the PtPdGeSi(0 1 0) surface [#11] (7.2 Å thick film) was studied in PBEsol, where its density of states within about 0.2 eV of the Fermi level equals 0.441 states/eV per atom.

the PtNiSi2(0 1 0) surface [#26] (5.9 Å thick film) was studied in PBEsol (remark: doubtful), where its density of states at the Fermi level equals 0.881 states/eV per atom.

A neutral Mo vacancy in a sheet of WMoS4 (36-atom cell) was studied in PBE, where its ionization potential equals 5.65 eV.

Within PBEsol, LaY3O6 [#156] is found to have a calculated smallest direct gap of 4.245 eV.